Calculated properties

1. amorphous mixed oxide of indium, gallium and zinc in the atomic proportions 1:1:2, Zn atom (bonded to 4 O; 2.35 Å from the defect) at an O vacancy with one H 3.1 Å away (charge -1; as H on metal; the missing O was bonded to 1 In, 1 Ga and 2 Zn; the metals nearest to the vacant site are In at 1.7 Å, In at 2.1 Å, Zn at 2.2 Å, Ga at 2.7 Å and Zn at 3.2 Å): r2SCAN (remark: such values missed their lab check; a learned potential made the glass; metals trap two of the electrons, and in HSE06 such forms are almost never as stable as charge +1; includes a lasting rearrangement of the glass) quadrupole coupling C_Q of ⁶⁷Zn 29.9 MHz, field-gradient asymmetry η 0.55
2. AlH(CH$_3$) adsorbed on the CH$_3$O-precovered Al-terminated Al$_3$Ta(110) surface (8.6 CH$_3$O/nm²), in-plane cell area 1.4 nm²: RPBE//rev-vdW-DF2 (remark: the same calculation in rev-vdW-DF2 missed its lab check on clean surfaces; the surface itself rearranges; the layer rearranges into a lower form than its reference; an adsorbed state may be short-lived; the layer has a lower arrangement that the search missed) formation energy (against Al(s) and CH4(g)) 1.55 eV, change in adsorption energy from the clean surface (positive if weaker) 1.17 eV
3. SiH$_2$Cl$_2$* → SiH$_2$Cl* + Cl* on W-precovered, Si-terminated tetragonal WSi$_2$(112) (18.5 W/nm²), in-plane cell area 1.24 nm²: RPBE//rev-vdW-DF2 (remark: the layer is metastable; only an estimate, as no saddle converged; it binds differently on the clean surface; further bonds break past the saddle) energy of the transition state less that on the clean surface, both relative to the gas -3.53 eV
4. EtOH adsorbed on bare anatase TiO2(001), molecularly adsorbed at 0.78 per nm²: rev-vdW-DF2//r2SCAN+rVV10 (remark: the real surface's reconstruction is left out; the surface is metastable, as it has a lower form; at best metastable, as a reacted form is lower in r2SCAN+rVV10; a bond of the surface opens) adsorption energy (negative if bound) -1.02 eV
5. wurtzite AlN (P63mc), Hf on Al's site, net spin 0 μB at charge +1 and 1 μB at charge 0: r2SCAN (remark: such values missed their lab check) relaxation energy (charge +1, from the geometry of charge 0) 1.08 eV, Huang Rhys factor (charge +1, from the geometry of charge 0) 24, effective phonon energy (charge +1, along the +1/0 configuration coordinate) 40 meV, relaxation energy (charge 0, from the geometry of charge +1) 0.80 eV, Huang Rhys factor (charge 0, from the geometry of charge +1) 18, effective phonon energy (charge 0, along the +1/0 configuration coordinate) 38 meV
6. rearranged amorphous Al$_2$O$_3$ with F, one impact of a neutral 15 eV Ar atom, perpendicular incidence, target point 0.1 Å from the highest Al, line 0.84 Å from F lying 1.3 Å above the top and 0.10 Å from Al lying at the top, substrate at 0 K, depth zero at the host's highest atom and negative above it: r2SCAN molecular dynamics (remark: one trajectory, not a mean; a learned potential made the glass) kinetic energy of the projectile (at 53.5 fs) 1.50 eV, kinetic energy of the projectile (at 85.4 fs) 0.66 eV, kinetic energy of the projectile (at 121.3 fs) 0.78 eV, kinetic energy of the projectile (at 151.6 fs) 0.89 eV, kinetic energy of the projectile (at 183.2 fs) 0.88 eV
7. the aqueous equilibrium [Ce(C5H7O2)(H2O)6]³⁺ + H2O ⇌ [Ce(C5H7O2)(OH)(H2O)6]²⁺ + H⁺, ligand, in any protonation state: acetylacetonate: r2SCAN-D4/SMD//B3LYP-D4 with no outer waters and a literature proton hydration energy (remark: the same calculation in ωB97M-V/SMD missed its lab check; the method's mean absolute error on like measurements is 4.0 log units) pKa at 25 °C -1.1
8. the gas-phase dissociative ionization e⁻ + Si(OMe)3(dmae) → Si(OMe)3⁺ + dmae + 2 e⁻, dmae: 2-dimethylaminoethoxo: r2SCAN-D4//ωB97X-D3(BJ) (remark: not checked against measurements) thermochemical threshold energy at 0 K 11.00 eV
9. Na_Ni substitutional defect in amorphous Ni$_{50}$Zr$_{50}$, site-averaged: PBEsol on r2SCAN geometries (remark: the same calculation in r2SCAN missed its lab check; a learned potential made the glass; only 1 site gave a value; sites were chosen for an easy hop of the host's atom) activation energy of the vacancy hop relative to Ni's own (barrier difference less binding) -0.62 eV
10. In-Zn-O in the amorphous phase (In:Zn at. ratio 2:1), O atom (bonded to 1 In and 2 Zn; 3.84 Å from the defect) at interstitial H (charge +1; as a hydroxyl; nearest metals In at 2.6 Å, In at 2.7 Å, In at 3.0 Å, In at 3.1 Å and In at 3.1 Å): HSE06 on r2SCAN geometries (remark: such values missed their lab check; a learned potential made the glass; includes a lasting rearrangement of the glass) quadrupole coupling C_Q of ¹⁷O 1.89 MHz
11. bare Ir(111) substrate, ordered monolayer of the thiol C6H6S (R-SH → RS* + ½ H2, R = phenyl), grafting density 4.49 molecules/nm², 2 per simulation cell: BEEF-vdW on rev-vdW-DF2 geometries (remark: not checked against measurements; a thicker slab probably binds a little more strongly) reaction energy per molecule (from the uncoated surface and the gas, negative if favourable) -1.18 eV
12. cubic indium phosphide (F-43m, #216), In$_\text{P}$ center, charge 0, spin 1, about C3v symmetry, nucleus: P with 4 In at 2.56 to 2.57 Å, 4.19 Å from the atom with the most spin, mean of 6 alike: PBEsol on HSE06 geometries net spin on the atom (in its Voronoi cell) 0.072 electrons
13. alpha-quartz silica, P$_\text{O}$ center: r2SCAN with HSE06 band edges (remark: an unsure finite-size correction; the carriers may be the host's own; a charge may not be stable; the host's gap may be too narrow; this method missed its lab check) transition level above valence band (+4/+3) 0.76 eV, transition level below conduction band (+4/+3) 7.03 eV
14. O vacancy with added F near the interface of monoclinic HfO$_2$(001) on amorphous SiO$_2$, d = 0.5 Å from interface 2 into m-HfO$_2$: HSE06 (remark: one site in one model) net spin moment (charge state -2) 1 μB, length of the F atom's shortest bond, to Hf (charge state -2) 2.091 Å, intrinsic atomic orbital (IAO) charge of the F atom (charge state -2) -0.48 e, largest Hirshfeld spin of one atom, on Si (charge state -2) 0.47 μB
15. amorphous mixed oxide of indium, gallium and zinc in the atomic proportions 3:2:1, In atom (bonded to 6 O at 2.09 to 2.37 Å), defect-free, melt-quenched sample 8: r2SCAN with semicore states (remark: such values missed their lab check, which had only other elements; a learned potential made the glass) quadrupole coupling C_Q of ¹¹⁵In -147 MHz
16. hydroxylated wurtzite ZnO(0001), with 5.6 bridging OH per nm², surface O atom (bonded to Zn, and to C of the adsorbate; accepting an H bond from O; 0.6 Å above the adsorbate-free surface's top heavy atom) beside intact adsorbed CO2, coverage 0.92 per nm²: PBEsol ΔSCF on r2SCAN+rVV10 geometries (remark: the slab has an unscreened polarization field; the slab's own field lowers the top's lines by roughly 0.2 eV against the substrate's; a bond of the surface opens) core-level O 1s binding energy (from the vacuum level of the adsorbate-free surface, calibrated to one measured line) 534.69 eV, core-level O 1s binding-energy shift (relative to the substrate's own line) 1.17 eV
17. As in place of one Al atom 2.9 Å below the Al-terminated NiAl(100) surface: rev-vdW-DF2 (remark: this method missed its lab check on pure metals; reference state: run without spin, though it may be magnetic) segregation energy (from the like site 5.7 Å deep, negative if this site is favored) -0.02 eV
18. aqueous cleavage of the Zn-O bond of Zn(OH)(H2O)2-OZn(OH)(H2O)2 (a cluster model of an oxide of In, Ga, Zn or Sn, such as IGZO or ITO) by HF2⁻ with NH4⁺, 3 extra explicit H2O, [preassociated etchant] = 1 M, via initial coordination of the entering group to the metal: r2SCAN-D4/SMD//B3LYP-D4 (remark: this method missed its lab check; the metal has fewer neighbors than in many solids, so may react far more easily than its film; the metal may hold too few waters; ωB97M-V's barriers on metals are below measured ones; forms with a further bridge, which can be much lower, were left out) Gibbs energy barrier at 25 °C (largest rise from the reactants or any minimum reached first, even off the path) 53.2 kJ/mol, log10 of the Eyring rate per bond in s⁻¹ (25 °C, 1 mol/L of preassociated etchant) 3.5
19. initially bare W(110), then modified (added F: 14.2 per nm²), recoil ejection of F from the surface, kick along the outward normal to the F atom, which has 2 F-W bonds to the surface and is outermost, 0.85 nm² cell at 0 K: PBEsol on r2SCAN geometries (remark: the same calculation in r2SCAN missed its lab check on differences between elements' cohesive energies) frozen-atom removal energy (to take neutral F far away with every atom frozen) 5.59 eV
20. a-SiCN:H (21 at.% H, Si$_{46}$N$_{32}$C$_{26}$H$_{28}$), reaction Si-H + H2 → Si-H + H2 of one molecule with one Si-H bond, site-averaged over 3 representative bonds: r2SCAN on r2SCAN+rVV10 geometries (remark: barely checked against measurements; the glass is a bond-switching model; this glass's gap and easiest reactions may be those of defects; probably about 0.2 eV too low, to judge by coupled cluster on molecules) transition-state energy (relative to the free gas and the empty glass) 2.60 eV, activation barrier (from the molecule's lowest state beside the bond) 2.47 eV
21. rock salt AlN with B on 4.17% of the cation sites and Gd on 4.17% of the cation sites, stress-free, one quasi-random Al44B2Gd2N48 cell: r2SCAN+rVV10 mean Bader charge of Al 2.54 e, mean Bader charge of Gd 1.89 e, mean Bader charge of B 2.26 e, mean Bader charge of N -2.50 e
22. gaseous SiCl(OH), name: chloro(hydroxo)silicon: binary-encounter-Bethe (BEB) theory on Hartree-Fock orbitals with an ωB97M-V threshold (remark: this method missed its lab check) peak total electron-impact ionization cross section 7.76 Å²
23. hydroxylated m-HfO$_2$(-111) with 2.3 terminal OH, 2.3 bridging OH and 2.3 H$_2$O per nm², C atom (in C4F5; bonded to 2 F and C) of reacted hexafluorobutadiene (split into F (on Hf) and C4F5 (on O)), coverage = 0.76/nm2: HSE06 ΔSCF on r2SCAN+rVV10 geometries (remark: not checked against measurements; other products may be lower; less sure, as electrons probably drifted into a level that the hole pulls down) core-level C 1s binding-energy shift (relative to C bonded to 2 F and C in gaseous C4F6) -2.07 eV
24. NiCp2 adsorbed on Ni/Si-terminated NiSi(111) precovered with 7.8 Ni per nm², in-plane cell area 1.54 nm²: r2SCAN+rVV10//rev-vdW-DF2 (remark: the same calculation in rev-vdW-DF2 missed its lab check on clean surfaces; an adsorbate's ring lies on the surface, and has nearly left its metal) adsorption energy (negative if bound) -3.37 eV